First-principles data

compound & space group & theory & result \\
\hline
La₂Cu₃InSn₄ & P-4m2 & r2SCAN meta-GGA & ρλ product along the least favorable axis 112 ×10⁻¹⁶ Ω m² \\
LaAl₈ & I4/mmm & r2SCAN meta-GGA & ρλ product along the least favorable axis 11.4 ×10⁻¹⁶ Ω m² \\
CaZrBi & I4/mmm & r2SCAN+rVV10 & ρλ product along the least favorable axis 72.6 ×10⁻¹⁶ Ω m² \\
Ca₂Pd₂ZnAl & Ibam & r2SCAN meta-GGA & ρλ product along the least favorable axis 40.0 ×10⁻¹⁶ Ω m² \\
MgAg₄Au & C2/m & r2SCAN meta-GGA & ρλ product along the least favorable axis 11.4 ×10⁻¹⁶ Ω m² \\
TiMo & Cmmm & r2SCAN meta-GGA & ρλ product along the least favorable axis 21.6 ×10⁻¹⁶ Ω m² \\
Ti₃Ni₄As₄ & Pm & r2SCAN meta-GGA & ρλ product along the least favorable axis 130 ×10⁻¹⁶ Ω m² \\
Sr₃Re₂O₉ & R-3m & r2SCAN meta-GGA & ρλ product along the least favorable axis 182 ×10⁻¹⁶ Ω m² \\
Ca₃Ag₄Bi₄ & Immm & r2SCAN+rVV10 & ρλ product along the least favorable axis 86.2 ×10⁻¹⁶ Ω m² \\
YAu₂Al₄ & Pnma & r2SCAN meta-GGA & ρλ product along the least favorable axis 71.7 ×10⁻¹⁶ Ω m² \\
V5WMn6 & Cmmm & r2SCAN meta-GGA & ρλ product along the least favorable axis 11.9 ×10⁻¹⁶ Ω m²; transport spin polarization 37 % \\
Ti₈VGa₂ & Immm & r2SCAN meta-GGA & ρλ product along the least favorable axis 47.4 ×10⁻¹⁶ Ω m² \\
Ti₃Te₂Se₂ & C2/m & r2SCAN meta-GGA & ρλ product along the least favorable axis 80.4 ×10⁻¹⁶ Ω m²; transport spin polarization -9 % \\
Pt₇Cu₃ & C2/m & r2SCAN meta-GGA & ρλ product along the least favorable axis 16.0 ×10⁻¹⁶ Ω m² \\
Rh₄Sb₃Te₅ & R3 & r2SCAN meta-GGA & ρλ product along the least favorable axis 43.7 ×10⁻¹⁶ Ω m² \\
Nb₅Ge₃B & P6₃/mcm & r2SCAN meta-GGA & ρλ product along the least favorable axis 17.9 ×10⁻¹⁶ Ω m² \\
Mg₆Ag₅ & Immm & r2SCAN meta-GGA & ρλ product along the least favorable axis 14.6 ×10⁻¹⁶ Ω m² \\
Zn2Ga10Sn & Fmmm & r2SCAN meta-GGA & ρλ product along the least favorable axis 11.0 ×10⁻¹⁶ Ω m² \\
Ba₂Pd & R3m & r2SCAN+rVV10 & ρλ product along the least favorable axis 49.3 ×10⁻¹⁶ Ω m² \\
Ba₃Zn₂Sn₂ & C2/m & r2SCAN meta-GGA & ρλ product along the least favorable axis 60.7 ×10⁻¹⁶ Ω m² \\
ScRhAl2 & Pnma & r2SCAN meta-GGA & ρλ product along the least favorable axis 76.2 ×10⁻¹⁶ Ω m² \\
BaRh₆Ga₁₂ & R-3m & r2SCAN meta-GGA & ρλ product along the least favorable axis 29.1 ×10⁻¹⁶ Ω m² \\
LaNi₂Zn₃ & P6/mmm & r2SCAN meta-GGA & ρλ product along the least favorable axis 15.9 ×10⁻¹⁶ Ω m² \\
Sc₄MgPdZn₂ & R-3m & r2SCAN meta-GGA & ρλ product along the least favorable axis 17.0 ×10⁻¹⁶ Ω m² \\